DFT results

r²SCAN predicts that a Hg_Al center (12-fold site) in Au₇Al₅ (C2/m, monoclinic) (1-in-15 replacement) has a density of electronic states g(E) within roughly 0.4 eV on either side of the Fermi level of 0.262 states/eV per atom.